Calculated properties

When La₂RuAlO₆ (lanthanum ruthenium aluminum oxide) (Fm3̄m) is calculated with DFT (LDA), the net magnetic moment μ is 0.00 Bohr magnetons per atom.